First-principles data

crystal; system; method; remark; energy of the transition state less that on the clean surface, both relative to the gas [eV]
reaction Ru(cyclo[CH2CHCHCHCHCH])* → Ru* + cyclo[CH2CHCHCHCHCH]* on Ru(0001) precovered with 3.9 CO per nm²; slab area 1.02 × 10⁻¹⁴ cm² per cell; optB88-vdW//rev-vdW-DF2; "the same calculation in rev-vdW-DF2 missed its lab check on clean surfaces' barriers; the clean surface's value is doubtful; DFT didn't follow the whole path; it binds differently on the clean surface"; 0.05
dissociation of adsorbed HCOOH into adsorbed HCO and OH on Rh(211) with 1.7 cyclopentadienyl (Cp) per nm² already adsorbed; slab area 1.78 × 10⁻¹⁴ cm² per cell; RPBE//rev-vdW-DF2; "the search may have missed a lower arrangement of the layer; the clean surface's cell may differ in width"; 0.04
reaction Ir(MeCp)(chd)* + O* → Ir(cyclo[C(CH2)CHCHCHCH])(chd)* + OH* on Ir(211) precovered with 7.7 O per nm²; 1.82 nm² cell, chd: 1,3-cyclohexadiene; rev-vdW-DF2; "this method missed its lab check on clean surfaces' barriers; the barrier may be too low, as DFT didn't follow the whole path; it binds differently on the clean surface; the clean surface's cell may differ in width"; 2.46
loss of one F atom from adsorbed MoF6 to the Mo(110) surface, leaving MoF5* and F*, at an aluminum precoverage of 14.3 atoms per nm²; slab area 1.12 × 10⁻¹⁴ cm² per cell; r2SCAN+rVV10//rev-vdW-DF2; "the same calculation in rev-vdW-DF2 missed its lab check on clean surfaces' barriers; the saddle is mainly another motion than the bond's breaking; the clean surface's value is doubtful; it binds differently on the clean surface"; -1.31